Computed values

- Ca2AuAs (space group R3m), on the lattice of Ba2AuAs: mTASK theoretical band gap E$_g$ 2.75 eV
- MgZn$_2$N$_2$ (space group #164), -1% biaxial strain in the (0001) plane: HSE06 theoretical band gap E$_g$ 1.44 eV
- ordered Mg$_{0.8}$Zn$_{0.2}$S (space group #160), on the lattice of Mg4ZnSe5: DD-RSH-CAM+SOC theoretical band gap E$_g$ 4.12 eV
- SrPdPt2O6 (space group Cmmm), +3% biaxial strain in the (100) plane: AM05 theoretical band gap E$_g$ 0.00 eV
- BaSeBr (space group Immm): WC theoretical band gap E$_g$ 1.58 eV
- Sc$_3$Al (space group #139), on the lattice of Sc3Ga: HSE06 theoretical band gap E$_g$ 0.00 eV
- Cu2ZnSnS2Te2 (space group Fmm2), at 8 GPa: HSE06 theoretical band gap E$_g$ 0.58 eV
- GaAsS3Se (space group P1): DD-RSH-CAM theoretical band gap E$_g$ 2.97 eV